DyV2O4 (Fddd)
functional: r2SCAN+U
remark: 4f moments left out
net moment: 0.00 μB/atom

GeV₃OS₄ (P3, no. 143)
functional: r2SCAN+rVV10
net moment: 0.02 μB/atom

Mn₃BaS₄ (P2/c, no. 13)
functional: r2SCAN meta-GGA
net moment: 0.00 μB/atom

Sc2MnCo3 (P63/mmc)
functional: r2SCAN+rVV10
net moment: 1.06 μB/atom

LiNi3O6 (C2/m)
functional: r2SCAN+U+rVV10
remark: the magnetic order is undecided
net moment: 0.00 μB/atom

CeReCl7 (P42/mmc)
functional: r2SCAN+U
net moment: 0.00 μB/atom

Pd3C2 (P-1)
functional: r2SCAN meta-GGA
remark: the magnetic order is undecided
net moment: 0.26 μB/atom

Hf2Si3Bi2 (Cmcm)
functional: r2SCAN+rVV10
net moment: 0.00 μB/atom